Calculated properties

Q: What does DFT-r2SCAN give for L12 NiPt3 in Pm-3m?
A: The volumetric mass density is 18.73 g/cm3, the E_compound − E_competing phases is 13 meV per atom, the atomization energy per atom is 5.51 eV/atom and the Fermi-level density of states is 1.30 per eV per atom.

Q: What does DFT-r2SCAN give for Sr2O(CN2) in C2/c?
A: The total magnetic moment per atom is 0.0 μB per atom.

Q: What does DFT-r2SCAN give for SrCaMgP2 in Cmc21?
A: The G is 33 GPa and the Young's modulus (Y) is 82 GPa.

Q: What does DFT-r2SCAN give for a MgGa2SnN4(112) slab in I-42m (remark: may be polar)?
A: The γ_surf is 2.0 J/m².

Task: estimate the DFT-r2SCAN result for a LiBaN(101) slab in P42/mmc (remark: perhaps lowered by a distortion).
Answer: γ_surf 0.5 J/m²

Task: estimate the DFT-HSE06 result for ScVO3 in Ibca.
Answer: atomic volume 11 Å3/atom

Task: estimate the DFT-HSE06 result for ferroelectric LiNbO3 in R3c.
Answer: theoretical direct gap E_g^dir 5.10 eV
When LiNbO3 (R3c) is measured, the smallest direct gap is 3.8 eV (single crystal, optical absorption).

Task: estimate the DFT-r2SCAN result for Sc2Fe3Si in P63/mmc.
Answer: volumetric mass density 5.45 g/cm3, E_compound − E_competing phases -46 meV per atom, atomization energy per atom 4.89 eV/atom and Fermi-level density of states 0.20 per eV per atom